1. Nb6SnPb (space group Pm-3, #200): r²SCAN (remark: doubtful: the cell and its end members may not have kept one structure) energy of mixing from Nb3Sn and Nb3Pb in the Pm-3n structure 0.101 meV/atom